{"compound": "low-density amorphous structure of InGaZnO4 at 5.53 grams per cubic centimetre", "system": "Ga atom (bonded to 4 O; 3.16 Å from the defect) at interstitial H (charge +1; as a hydroxyl; nearest metals Zn at 2.4 Å, Ga at 2.7 Å, Zn at 2.8 Å, Ga at 2.8 Å and Zn at 2.9 Å)", "method": "LAK on r2SCAN geometries", "remark": "such values missed their lab check; a learned potential made the glass", "quadrupole coupling C_Q of ⁷¹Ga [MHz]": 14.9}
{"compound": "amorphous Ga-Zn mixed oxide with a molar Ga-to-Zn ratio of 2:1", "system": "Ga atom (bonded to 4 O at 1.80 to 1.94 Å), defect-free, quenched sample 6", "method": "r2SCAN with semicore states", "remark": "such values missed their lab check; a learned potential made the glass", "quadrupole coupling C_Q of ⁷¹Ga [MHz]": 22.8}